{"formula": "As1 Ca1 Cu1", "sg": "No. 194", "xc": "r2SCAN meta-GGA", "LTC in the direction of easiest heat flow at 300 K from the phonon Boltzmann equation at the r2SCAN level [W m⁻¹ K⁻¹]": 6.53}
{"formula": "Ca6 O8 Sn1", "sg": "No. 225", "xc": "a thermal average over PBEsol's bands (fitted to HSE06's)", "n-type conductivity effective mass from HSE06 bands [mₑ]": 0.424}
{"formula": "yttrium chromite", "sg": "No. 62", "case": "start: r²SCAN", "xc": "DFT (r2SCAN)", "r2SCAN mean-field band gap underlying one-shot GW [eV]": 2.54}
{"formula": "Ag2 Al1 Ga1 S4", "sg": "No. 82", "xc": "a thermal average over PBEsol's bands (fitted to HSE06's)", "n-type conductivity effective mass from HSE06 bands [mₑ]": 0.232}
{"formula": "ScHf5Si4", "sg": "P4/m", "xc": "r2SCAN meta-GGA", "elastic shear modulus [GPa]": 101, "Young's modulus E [GPa]": 244}
{"formula": "NiZnSn", "sg": "F-43m", "xc": "r2SCAN+rVV10", "magnetic moment [μB/atom]": 0.00}
{"formula": "yttrium dititanate", "sg": "No. 14", "xc": "HSE06 hybrid DFT", "computed energy gap [eV]": 5.66}
{"formula": "Cs2Au4Cd5", "sg": "Fmmm", "xc": "Meep, on r2SCAN", "polarization extinction ratio (PER) of the wire grid at 193 nm [dB]": 1.8, "WGP transmittance at 193 nm [%]": 16}
{"formula": "Cs2Hf3Se6", "sg": "C2/m", "case": "(10-1) surface", "xc": "r2SCAN+rVV10", "surface energy σ [J/m²]": 0.38}
{"formula": "CuAgZn2", "sg": "P4/mmm", "case": "(110) surface", "xc": "r2SCAN meta-GGA", "workfunction [eV]": 4.65}
{"formula": "RhPdSn", "sg": "Pnma", "xc": "r2SCAN, for the best-conducting or the mean polarisation", "remark": "above a zero of ε1 at 3.34 eV that is too damped to count", "lowest plasmon energy for the most conductive or the average polarisation [eV]": 19.03}
{"formula": "Cu1 Pd1 Sr2", "sg": "No. 11", "xc": "r2SCAN meta-GGA", "intrinsic resistivity at 300 K [μΩ cm]": 13.4}
{"formula": "weberite-type La₃NbO₇", "sg": "No. 62", "xc": "HSE06 hybrid DFT", "computed Eg^dir [eV]": 4.62, "density ρ [g/cc]": 6.21, "formation energy with respect to competing phases [meV/atom]": -30}
{"formula": "Li1 Ni1 Zn3", "sg": "No. 63", "xc": "r2SCAN meta-GGA", "bulk modulus B [GPa]": 101}
{"formula": "Fe11Co5", "sg": "P4/mmm", "xc": "r2SCAN meta-GGA", "density ρ [g/cc]": 8.25, "formation energy with respect to competing phases [meV/atom]": 4, "E_coh per atom [eV/atom]": 4.84, "Fermi-level density of states [per eV per atom]": 0.39}
{"formula": "Ag1 Al2 Sc1(010) surface", "sg": "No. 62", "xc": "r2SCAN meta-GGA", "surface energy σ [J/m²]": 1.34}